Formula, Space group, Method, Remark, Result
(001) Bi₂Ta₄Hf₂Na surface, Amm2, DFT (r2SCAN), "on the Na side of (001), nearest to Na", barrier to splitting gaseous H2 in r2SCAN 1.45 eV; energy of H2's fragments side by side in r2SCAN 0.02 eV; transition-state energy for splitting H2 in r2SCAN 1.45 eV
(111) C54-TiSi₂ surface, -, DFT (r2SCAN), "on (111), nearest to Ti", barrier to splitting gaseous H2 in r2SCAN 0.16 eV; transition-state energy for splitting H2 in r2SCAN 0.07 eV